Computed values

MnYGe in P4/nmm by HSE06 (remark: doubtful: it includes the strain energy of another functional's geometry) -> formation energy -0.50 eV per atom
Ge₄S₂SeTe in P2₁/m, (010) slab, d_slab = 5.9 Å by HSE06 -> computed band gap 0.93 eV